Computed values

Task: estimate the revPBE result for ordered Sc0.25Ga0.5Al0.25N in P-42m.
Answer: electron effective mass 0.26 m_0

Q: What does GGA-PBEsol give for Li2CdSiO4 in C2/m (+2.4% biaxial strain in (001), no Poisson relaxation)?
A: The electron effective mass is 0.41 m_0.

Q: What does PBEsol+SOC give for KAlF4 in I-4m2?
A: The electron effective mass is 0.59 m_0.

Q: What does PBEsol+D3(BJ) give for monoclinic Na2CO3 (biaxially strained by +1.5% in the (001) plane)?
A: The electron effective mass is 0.62 m_0.

Task: estimate the GGA-PBEsol result for Zr3SiO8 in P2/m.
Answer: electron effective mass 0.68 m_0

Q: What does GLLB-SC give for B2 CsAu?
A: The electron effective mass is 0.31 m_0.

Q: What does GGA-PBEsol give for WO3 in Cmcm (-2% uniaxial strain along [100])?
A: The electron effective mass is 0.36 m_0.
When unstrained WO3 (P21/c) is measured, the electron mass is 0.9 m_e (298 K, approximate value).

Q: What does GGA-PBEsol give for ordered Cs1.5Rb0.5LiInBr6 in R3m?
A: The electron effective mass is 0.49 m_0.